formula  space group  system  functional  remark  result
monoclinic Sc3Cu2Ga9  C2/m  Zr-for-Sc substitution (next to 2 Cu and 10 Ga), 1 in every 6 substituted  HISS  -  mean density of states in a window of roughly ±0.4 eV centred on EF 0.257 states/eV per atom
hexagonal SrMg6Zn4  P-6m2  Al-for-Mg substitution (12-fold site), 1 in every 18 substituted  DFT (r2SCAN)  -  mean density of states in a window of roughly ±0.4 eV centred on EF 0.339 states/eV per atom
hexagonal Zr2Se  P63/mmc  Cl-for-Se substitution, 1 in every 8 substituted  hybrid DFT (HSE06)  -  mean density of states in a window of roughly ±0.4 eV centred on EF 0.537 states/eV per atom
LaRh2P2  P4/nmm  -  DFT (r2SCAN)  -  mean density of states in a window of roughly ±0.4 eV centred on EF 0.503 states/eV per atom
orthorhombic UWB4  Cmmm  neutral W monovacancy, 24-atom host supercell  hybrid DFT (HSE06)  -  mean density of states in a window of roughly ±0.4 eV centred on EF 0.219 states/eV per atom; degree of spin polarisation around EF 8.69 %; largest on-site spin moment 1.622 μB
orthorhombic V3Rh5  Amm2  -  r2SCAN+D3(BJ)-ATM  doubtful: a missing or small moment may come from starting with too little spin, or none  mean density of states in a window of roughly ±0.4 eV centred on EF 0.961 states/eV per atom
triclinic ordered MoVS3.5Se0.5  P1  Sb-for-S substitution (site 1 of 7), 1 in every 14 substituted  r2SCAN+D3(BJ)  -  mean density of states in a window of roughly ±0.4 eV centred on EF 0.501 states/eV per atom
orthorhombic ZrTa3Ga2  Fmm2  -  r2SCAN+SOC  -  mean density of states in a window of roughly ±0.4 eV centred on EF 0.471 states/eV per atom
rhombohedral silver indium selenide  R-3m  Ge-for-Ag substitution, 1 in every 7 substituted  DFT-PBEsol  -  mean density of states in a window of roughly ±0.4 eV centred on EF 0.211 states/eV per atom
monoclinic Ga5AlN5As  Cm  neutral Ga monovacancy (site 1 of 5), 36-atom host supercell  hybrid DFT (HSE06)  -  mean density of states in a window of roughly ±0.4 eV centred on EF 0.155 states/eV per atom
tetragonal FeRhNi2  P4/mmm  neutral Ni antisite on the Fe site, 32-atom host supercell  DFT (r2SCAN)  -  mean density of states in a window of roughly ±0.4 eV centred on EF 0.708 states/eV per atom; degree of spin polarisation around EF -42.17 %; total magnetization of the cell 41.94 μB; largest on-site spin moment 3.283 μB
hexagonal ZrNb2N3  P-6m2  S-for-N substitution (site 1 of 3), 1 in every 24 substituted  DFT (r2SCAN)  -  mean density of states in a window of roughly ±0.4 eV centred on EF 0.299 states/eV per atom